one adsorbed Na atom on an Hf(0001) substrate
functional: GGA-PBEsol
distance to the nearest Hf atom (at its lowest site): 3.41 Å
height above the clean surface's outermost atom (at its lowest site): 2.86 Å
magnitude of its Hirshfeld spin moment (at its lowest site): 0.00 μB